| crystal | space group | case | functional | remark | theoretical band gap [eV] |
|---|---|---|---|---|---|
| ordered In₀.₇₅Al₀.₂₅P₀.₅Sb₀.₅ | P3m1 | same cell size and shape as Ga₃AlP₂Sb₂ | r2SCAN | doubtful: so small a gap may close between the k-points | 0.1 |